| compound | symmetry | theory | L* | a* | CIE 1976 b* coordinate | CIELAB chroma |
|---|---|---|---|---|---|---|
| LaPdPt2 | R-3m | r2SCAN meta-GGA | 81 | 1 | 4 | 4 |
| YTaFe2 | P4/mmm, No. 123 | r2SCAN meta-GGA | 75 | 2 | -2 | 3 |
| ZrZnIn | Cmmm, No. 65 | r2SCAN meta-GGA | 73 | -2 | 0.00 | 2 |
| MoPt2Au | P4/mmm | r2SCAN meta-GGA | 83 | -3 | -1 | 3 |
| ZnGa4Bi | C2/m | r2SCAN meta-GGA | 87 | 0.00 | -2 | 2 |
| LaPd12 | I4/mmm, No. 139 | r2SCAN meta-GGA | 81 | 0.00 | 3 | 3 |
| La2Mg6In3 | P-62m, No. 189 | r2SCAN meta-GGA | 80 | 1 | 1 | 2 |
| TiFe2Co5 | I4/mmm, No. 139 | r2SCAN meta-GGA | 79 | 0.00 | -4 | 4 |
| La2SbTe | R-3m, No. 166 | r2SCAN+rVV10 | 62 | -2 | -3 | 3 |
| NiPd3Se4 | P42/m | r2SCAN meta-GGA | 74 | 1 | 0.00 | 1 |
| Ca3Mg9Rh2 | Immm, No. 71 | r2SCAN meta-GGA | 85 | 3 | 1 | 3 |
| MgPdAg | Cm, No. 8 | r2SCAN meta-GGA | 83 | 1 | 7 | 8 |